Computed values

[HSE06 at r2SCAN's lattice] monoclinic HfO2 (P21/c), C on O's site next to La on Hf's site, charge 0, at a 4-fold site of O, C1 symmetry, local vibrational mode: the 2nd highest of 2, an asymmetric Hf-C-Hf stretch (remark: its lab check passed, but had no case like this; may lie within the host's longitudinal optical band): harmonic vibrational frequency = 831 cm-1
[r2SCAN+rVV10] α-cristobalite SiO2(101) with a single-silanol density of 4.9 nm⁻², band of the Ta-O stretch of OH bonded to Hf and Ta (one mode per cell) at the reacting site after the step Ta-O-H* + HfCl4 → Ta-O-HfCl3* + HCl (earlier: TaCl5 binds at O-H and loses Cl as HCl, then H2O replaces the grafted group's Cl with OH, releasing HCl (four times)), cell covering 1.6 square nanometres (remark: such values missed their lab check in r2SCAN+rVV10; the product may have lower forms): harmonic frequency = 489 cm-1
[rev-vdW-DF2] otherwise H-covered Si(110), band of the antisymmetric Si-H stretch of SiH3 bonded to Ge (one mode per cell) at the reacting site after the step Si2H6(g) → SiH3* + SiH3* (at two bonded surface atoms (bare Si and bare Ge)), 1.3 nm² cell (remark: the product may have lower forms): harmonic frequency = 2139 cm-1
[r2SCAN] sapphire (Al2O3), C dopant on an Al site paired with an Al vacancy defect, charge +3, C3 symmetry, local vibrational mode: the 2nd highest of 2, mostly of atoms other than the defect's C (remark: its lab check passed, but had no case like this; the ground state's spin is unsure): harmonic vibrational frequency = 1093 cm-1